MgAlGaSnAs4 (space group I-4, no. 82), under an applied pressure of 1 GPa
functional: HSE06
computed band gap E_g: 1.6 eV

lithium tetraselenophosphate (Li3PSe4) (space group P-43m, no. 215), at the lattice parameters of Li3PS4
functional: SCAN+rVV10
computed band gap E_g: 2.0 eV

ScRhAu2 (space group P4/mmm, no. 123)
functional: HSE06
computed band gap E_g: 0.0 eV

YNiSb (space group F-43m)
functional: HSE06
computed band gap E_g: 0.5 eV

ZrSiC2 (space group P3m1, no. 156), +2.4% biaxial strain parallel to (0001), zero out-of-plane strain
functional: r²SCAN
computed band gap E_g: 1.3 eV

HgAs2 (space group Fmmm, no. 69)
functional: sX-LDA
computed band gap E_g: 0.0 eV

VPtS2Se2 (space group P3m1)
functional: r2SCAN+D3(BJ)
computed band gap E_g: 0.0 eV

CsRbCa2P2 (space group P4mm)
functional: TASK
computed band gap E_g: 3.3 eV